a-InGaZnO (In:Ga:Zn = 2:3:1), O atom (bonded to 1 In and 2 Ga at 1.90 to 2.14 Å), defect-free, melt-quenched sample 4; LAK on r2SCAN geometries (remark: such values missed their lab check; a learned potential made the glass); C_Q(¹⁷O) 5.31 MHz
amorphous oxide of In and Zn in the atomic ratio 5:1, O atom (bonded to 4 In; 3.52 Å from the defect) at interstitial H (charge -1; as H on metal; nearest metals Zn at 1.7 Å, In at 2.2 Å, In at 2.4 Å, Zn at 3.1 Å and In at 3.1 Å); HSE06 on r2SCAN geometries (remark: such values missed their lab check; a learned potential made the glass; usually not the lowest form at this charge; includes a lasting rearrangement of the glass); C_Q(¹⁷O) -2.48 MHz
amorphous In-Ga-Zn oxide (In:Ga:Zn = 1:4:1), O atom (bonded to 3 Ga; 2.76 Å from the defect) at an O vacancy holding one H (charge -1; as H on metal; the missing O was bonded to 1 In, 1 Ga and 1 Zn; nearest metals Ga at 1.7 Å, In at 2.0 Å, Zn at 2.2 Å, Ga at 3.2 Å and Ga at 3.7 Å); r²SCAN (remark: such values missed their lab check; a learned potential made the glass; metals trap two of the electrons, and in HSE06 such forms are almost never as stable as charge +1); C_Q(¹⁷O) 6.13 MHz; electric field gradient asymmetry parameter 0.17
amorphous Ga-Zn oxide (Ga:Zn = 1:2), O atom (bonded to 3 Ga at 1.84 to 2.03 Å), defect-free, quenched sample 4; LAK on r2SCAN geometries (remark: such values missed their lab check; a learned potential made the glass); C_Q(¹⁷O) 4.49 MHz
non-crystalline Ga₂O₃, O atom (bonded to 3 Ga; 3.73 Å from the defect) at interstitial H (charge -1; as H on metal; nearest metals Ga at 1.6 Å, Ga at 2.8 Å, Ga at 2.9 Å, Ga at 3.0 Å and Ga at 3.2 Å); HSE06 on r2SCAN geometries (remark: such values missed their lab check; a learned potential made the glass; usually not the lowest form at this charge); C_Q(¹⁷O) 4.18 MHz
a-InGaZnO₄ (cooling rate 3 K/ps), O atom (bonded to 1 In, 1 Ga and 2 Zn; to 2 In, 1 Ga and 1 Zn without the defect; 3.65 Å from the defect) at an O vacancy (charge +2; the missing O was bonded to 2 In and 1 Ga; nearest metals In at 2.0 Å, Ga at 2.1 Å, Ga at 2.5 Å, In at 2.7 Å and Ga at 3.3 Å); LAK on r2SCAN geometries (remark: such values missed their lab check; a learned potential made the glass); C_Q(¹⁷O) 3.18 MHz
amorphous In-Ga oxide (In:Ga = 1:2), O atom (neighbours Ga at 1.85 Å (which has 4 O), Ga at 1.87 Å (4 O), Ga at 2.01 Å (5 O); 1.96 Å from the defect) at an O vacancy with one H 3.4 Å away (charge +1; as H on metal; the missing O was bonded to 1 In and 3 Ga; the metals nearest to the vacant site are Ga at 1.8 Å, Ga at 2.0 Å, Ga at 2.2 Å, In at 2.7 Å and Ga at 3.3 Å); HSE06 on r2SCAN geometries (remark: such values missed their lab check; a learned potential made the glass); C_Q(¹⁷O) 6.56 MHz; electric field gradient asymmetry parameter 0.21
amorphous oxide of In and Zn in the atomic ratio 2:1, O atom (neighbours In at 2.17 Å (which has 5 O), In at 2.18 Å (4 O), In at 2.26 Å (6 O), In at 2.30 Å (6 O); 3.77 Å from the defect) at an O vacancy (charge 0; the missing O was bonded to 2 In and 1 Zn; nearest metals In at 1.5 Å, In at 1.9 Å, Zn at 2.1 Å, Zn at 3.6 Å and In at 3.6 Å); HSE06 on r2SCAN geometries (remark: such values missed their lab check; a learned potential made the glass; includes a lasting rearrangement of the glass); C_Q(¹⁷O) -1.53 MHz; electric field gradient asymmetry parameter 0.39
amorphous Ga-Zn oxide (Ga:Zn = 5:1), O atom (bonded to 3 Ga; 2.64 Å from the defect) at an O vacancy (charge +2; the missing O was bonded to 3 Ga; nearest metals Ga at 2.1 Å, Ga at 2.6 Å, Ga at 2.7 Å, Ga at 2.9 Å and Ga at 3.8 Å); LAK on r2SCAN geometries (remark: such values missed their lab check; a learned potential made the glass; includes a lasting rearrangement of the glass); C_Q(¹⁷O) 4.71 MHz
a-InGaZnO (In:Ga:Zn = 3:2:1), O atom (bonded to 2 In and 1 Ga at 1.91 to 2.12 Å), defect-free, melt-quenched sample 3; LAK on r2SCAN geometries (remark: such values missed their lab check; a learned potential made the glass); C_Q(¹⁷O) 3.00 MHz
a-InGaZnO (In:Ga:Zn = 1:3:2), O atom (bonded to 2 Ga and 1 Zn at 1.83 to 1.97 Å), defect-free, melt-quenched sample 6; LAK on r2SCAN geometries (remark: such values missed their lab check; a learned potential made the glass); C_Q(¹⁷O) 4.35 MHz
a-InGaZnO (In:Ga:Zn = 1:1:2), O atom (neighbours Zn at 1.92 Å (which has 4 O), Zn at 1.96 Å (3 O), Zn at 1.98 Å (3 O), In at 2.20 Å (5 O); 2.82 Å from the defect) at an O vacancy holding two H (charge 0; as two H on metals; the missing O was bonded to 1 Ga and 2 Zn; nearest metals Ga at 1.9 Å, Zn at 1.9 Å, Zn at 2.1 Å, Zn at 3.1 Å and Ga at 3.3 Å); r²SCAN (remark: such values missed their lab check; a learned potential made the glass); C_Q(¹⁷O) -2.78 MHz; electric field gradient asymmetry parameter 0.46
amorphous oxide of In and Ga in the atomic ratio 1:1, O atom (bonded to 1 In and 2 Ga; 3.32 Å from the defect) at an O vacancy (charge +2; the missing O was bonded to 2 In and 1 Ga; nearest metals In at 2.3 Å, In at 2.4 Å, Ga at 3.3 Å, In at 3.4 Å and In at 3.6 Å); LAK on r2SCAN geometries (remark: such values missed their lab check; a learned potential made the glass); C_Q(¹⁷O) 5.10 MHz
non-crystalline In₂O₃, O atom (bonded to 4 In; 2.76 Å from the defect) at an O vacancy holding one H (charge +1; as H on metal; the missing O was bonded to 4 In; nearest metals In at 2.0 Å, In at 2.3 Å, In at 2.4 Å, In at 2.8 Å and In at 4.0 Å); HSE06 on r2SCAN geometries (remark: such values missed their lab check; a learned potential made the glass); C_Q(¹⁷O) 5.17 MHz
a-InGaZnO (In:Ga:Zn = 2:1:3), O atom (bonded to 1 In, 1 Ga and 2 Zn; to 1 In and 2 Zn without the defect; 2.61 Å from the defect) at interstitial H (charge -1; as H on metal; nearest metals Zn at 1.6 Å, Zn at 1.7 Å, Ga at 2.5 Å, Zn at 2.5 Å and Ga at 3.0 Å); LAK on r2SCAN geometries (remark: such values missed their lab check; a learned potential made the glass; usually not the lowest form at this charge); C_Q(¹⁷O) -1.92 MHz
amorphous Ga-Zn oxide (Ga:Zn = 1:1), O atom (bonded to 2 Ga and 1 Zn; 3.93 Å from the defect) at interstitial H (charge +1; as a hydroxyl; nearest metals Ga at 2.4 Å, Zn at 2.5 Å, Ga at 2.6 Å, Zn at 3.1 Å and Zn at 3.1 Å); LAK on r2SCAN geometries (remark: such values missed their lab check; a learned potential made the glass; includes a lasting rearrangement of the glass); C_Q(¹⁷O) 4.89 MHz
amorphous oxide of In and Ga in the atomic ratio 1:5, O atom (bonded to 1 In and 2 Ga at 1.83 to 2.12 Å) (the lower in coupling of 2 such), defect-free, melt-quenched sample 7; r2SCAN with semicore states (remark: such values missed their lab check; a learned potential made the glass); C_Q(¹⁷O) 5.18 MHz
amorphous oxide of In and Ga in the atomic ratio 2:1, O atom (bonded to 2 In and 1 Ga; 2.50 Å from the defect) at an O vacancy holding one H (charge -1; as H on metal; the missing O was bonded to 2 In and 1 Ga; nearest metals Ga at 1.9 Å, In at 2.1 Å, In at 2.3 Å, In at 3.2 Å and Ga at 3.3 Å); r²SCAN (remark: such values missed their lab check; a learned potential made the glass; metals trap two of the electrons, and in HSE06 such forms are almost never as stable as charge +1; the sign means little, as η is near 1); C_Q(¹⁷O) 3.16 MHz; electric field gradient asymmetry parameter 0.98
amorphous oxide of Ga and Zn in the atomic ratio 1:5, O atom (bonded to 4 Zn; to 5 Zn without the defect; 3.02 Å from the defect) at interstitial H (charge +1; as a hydroxyl; nearest metals Zn at 2.5 Å, Zn at 2.5 Å, Zn at 2.6 Å, Zn at 2.8 Å and Zn at 2.9 Å); HSE06 on r2SCAN geometries (remark: such values missed their lab check; a learned potential made the glass; includes a lasting rearrangement of the glass); C_Q(¹⁷O) -2.67 MHz
amorphous In-Ga-Zn oxide (In:Ga:Zn = 4:1:1), O atom (bonded to 4 In; 3.52 Å from the defect) at an O vacancy with one H 4.0 Å away (charge -1; as H on metal; the missing O was bonded to 4 In; the metals nearest to the vacant site are In at 1.7 Å, In at 1.9 Å, In at 2.0 Å, Zn at 3.7 Å and Ga at 3.8 Å); LAK on r2SCAN geometries (remark: such values missed their lab check; a learned potential made the glass; metals trap two of the electrons, and in HSE06 such forms are almost never as stable as charge +1); C_Q(¹⁷O) 2.33 MHz
amorphous In-Zn oxide (In:Zn = 1:3), O atom (bonded to 1 In and 3 Zn; to 3 Zn without the defect; 2.47 Å from the defect) at interstitial H (charge -1; as a hydroxyl; nearest metals In at 2.6 Å, Zn at 2.7 Å, In at 2.7 Å, Zn at 2.9 Å and Zn at 2.9 Å); r²SCAN (remark: such values missed their lab check; a learned potential made the glass; it may ionize in a larger cell; metals trap two of the electrons, and in HSE06 such forms are almost never as stable as charge +1; includes a lasting rearrangement of the glass); C_Q(¹⁷O) -2.40 MHz; electric field gradient asymmetry parameter 0.85
a-InGaZnO (In:Ga:Zn = 1:2:1), O atom (bonded to 1 In and 2 Ga; to 2 In and 2 Ga without the defect; 2.82 Å from the defect) at an O vacancy (charge 0; the missing O was bonded to 2 Ga and 2 Zn; nearest metals Ga at 1.3 Å, Zn at 1.8 Å, Zn at 2.0 Å, Ga at 2.4 Å and Ga at 3.2 Å); HSE06 on r2SCAN geometries (remark: such values missed their lab check; a learned potential made the glass; includes a lasting rearrangement of the glass); C_Q(¹⁷O) -4.66 MHz
amorphous Ga-Zn oxide (Ga:Zn = 2:1), O atom (bonded to 1 Ga and 2 Zn at 1.86 to 1.93 Å), defect-free, quenched sample 3; r2SCAN with semicore states (remark: such values missed their lab check; a learned potential made the glass); C_Q(¹⁷O) 4.14 MHz
amorphous In-Ga-Zn oxide (In:Ga:Zn = 10:1:1), O atom (bonded to 2 In and 1 Zn; 3.42 Å from the defect) at an O vacancy (charge 0; the missing O was bonded to 3 In and 1 Zn; nearest metals In at 2.1 Å, In at 2.1 Å, Zn at 2.6 Å, In at 2.9 Å and Zn at 3.7 Å); LAK on r2SCAN geometries (remark: such values missed their lab check; a learned potential made the glass); C_Q(¹⁷O) 4.12 MHz
amorphous In-Zn oxide (In:Zn = 1:5), O atom (bonded to 4 Zn at 1.92 to 2.03 Å) (the higher in coupling of 2 such), defect-free, quenched sample 3; r2SCAN with semicore states (remark: such values missed their lab check; a learned potential made the glass; the sign means little, as η is near 1); C_Q(¹⁷O) -1.63 MHz
amorphous In-Ga-Zn oxide (In:Ga:Zn = 1:3:6), O atom (bonded to 2 Ga and 1 Zn; 3.84 Å from the defect) at interstitial H (charge +1; as a hydroxyl; nearest metals Zn at 2.3 Å, Zn at 2.4 Å, Zn at 2.8 Å, Zn at 2.9 Å and In at 2.9 Å); LAK on r2SCAN geometries (remark: such values missed their lab check; a learned potential made the glass); C_Q(¹⁷O) 4.81 MHz
amorphous In-Ga-Zn oxide (In:Ga:Zn = 3:1:1), O atom (bonded to 4 In at 2.10 to 2.19 Å), defect-free, quenched sample 5; LAK on r2SCAN geometries (remark: such values missed their lab check; a learned potential made the glass); C_Q(¹⁷O) -1.26 MHz
a-InGaZnO (In:Ga:Zn = 2:1:2), O atom (bonded to 1 In, 1 Ga and 1 Zn at 1.79 to 2.14 Å), defect-free, melt-quenched sample 7; LAK on r2SCAN geometries (remark: such values missed their lab check; a learned potential made the glass; the sign means little, as η is near 1); C_Q(¹⁷O) 3.83 MHz
a-InGaZnO (In:Ga:Zn = 5:1:6), O atom (of a hydroxyl; neighbours Zn at 2.06 Å (which has 4 O), Zn at 2.31 Å (5 O), In at 2.42 Å (6 O); H at 0.971 Å; 0.97 Å from the defect) at an O vacancy holding two H (charge +2; as one H on metal and a hydroxyl; the missing O was bonded to 4 Zn; nearest metals Zn at 1.9 Å, Zn at 1.9 Å, Zn at 2.0 Å, Zn at 2.0 Å and Ga at 3.6 Å); r²SCAN (remark: such values missed their lab check; a learned potential made the glass); C_Q(¹⁷O) -6.27 MHz; electric field gradient asymmetry parameter 0.46
amorphous oxide of In and Zn in the atomic ratio 1:2, O atom (neighbours Zn at 1.89 Å (which has 4 O), Zn at 1.90 Å (4 O), In at 2.19 Å (5 O); 3.12 Å from the defect) at an O vacancy (charge 0; the missing O was bonded to 2 In and 2 Zn; nearest metals Zn at 1.5 Å, Zn at 1.6 Å, In at 2.3 Å, In at 2.6 Å and Zn at 2.9 Å); LAK on r2SCAN geometries (remark: such values missed their lab check; a learned potential made the glass); C_Q(¹⁷O) 3.61 MHz; electric field gradient asymmetry parameter 0.08
a-InGaZnO (In:Ga:Zn = 2:1:1), O atom (neighbours Zn at 2.03 Å (which has 5 O), In at 2.08 Å (6 O), Zn at 2.08 Å (4 O), In at 2.10 Å (4 O); 3.17 Å from the defect) at an O vacancy holding one H (charge -1; as H on metal; the missing O was bonded to 1 In, 1 Ga and 1 Zn; nearest metals Ga at 1.5 Å, In at 1.9 Å, Zn at 2.4 Å, Ga at 3.4 Å and Ga at 3.6 Å); HSE06 on r2SCAN geometries (remark: such values missed their lab check; a learned potential made the glass; it may ionize in a larger cell; metals trap two of the electrons, and in HSE06 such forms are almost never as stable as charge +1; the sign means little, as η is near 1); C_Q(¹⁷O) -2.64 MHz; electric field gradient asymmetry parameter 0.91